Computed values

Calculations on double perovskite Sr2YTaO6 with r²SCAN yield a total magnetic moment per atom of 0.0 Bohr magnetons per atom.